compound, symmetry, functional, remark, result
Ba2CdSb2, Cmc21, MACE-MPA-0 (machine-learned potential), -, lowest zone-center optical phonon frequency (negative if imaginary) 39.19 1/cm
MgAuSb, F-43m, DFT (PBEsol), -, lowest zone-center optical phonon frequency (negative if imaginary) 123.4 1/cm
HfAgCuIn, F-43m, DFT (PBEsol), -, lowest zone-center optical phonon frequency (negative if imaginary) 120.2 1/cm
CsPb2F5, I4/mmm, DFT (PBEsol), doubtful: two programs disagree under PBEsol, lowest zone-center optical phonon frequency (negative if imaginary) 46.70 1/cm
yttrium niobate, P2/c, DFT (PBEsol), -, "lowest zone-center optical phonon frequency (negative if imaginary) 143.5 1/cm; relative permittivity ε_r (electronic contribution, averaged over directions) 4.987; polarization-averaged long-wavelength refractive index 2.233"
Sc6AgTe2, P-62m, DFT (PBEsol), -, lowest zone-center optical phonon frequency (negative if imaginary) 82.60 1/cm
Cd2SnBr6, C2/m, PET-MAD-S 1.6+D3(BJ) (machine-learned potential), -, lowest zone-center optical phonon frequency (negative if imaginary) 21.57 1/cm
Ca4SnP, P4/mmm, DFT (PBEsol), -, lowest zone-center optical phonon frequency (negative if imaginary) 89.52 1/cm
Ca3La4, I4/mmm, DFT (PBEsol), -, lowest zone-center optical phonon frequency (negative if imaginary) 30.35 1/cm
ZrTaC, C2/m, PET-MAD-S 1.6 (machine-learned potential), -, lowest zone-center optical phonon frequency (negative if imaginary) 134.7 1/cm
CaSn2Se3, C2/m, DFT (PBEsol), doubtful: it relaxed to a cell whose proportions differ from the given one's by over 8%, lowest zone-center optical phonon frequency (negative if imaginary) 58.73 1/cm
Nb8Pd, Fmmm, DFT (PBEsol), -, lowest zone-center optical phonon frequency (negative if imaginary) 116.5 1/cm
CaCuBi, F-43m, DFT (PBEsol), -, lowest zone-center optical phonon frequency (negative if imaginary) 128.0 1/cm
La2Pd2Sn, P4/mbm, DFT (PBEsol), -, lowest zone-center optical phonon frequency (negative if imaginary) 50.86 1/cm
MgAg2GeSe4, I-4, DFT (PBEsol), -, lowest zone-center optical phonon frequency (negative if imaginary) 19.09 1/cm
Co2Ni3As2, Ibam, PET-OMat-S (machine-learned potential), -, lowest zone-center optical phonon frequency (negative if imaginary) 30.17 1/cm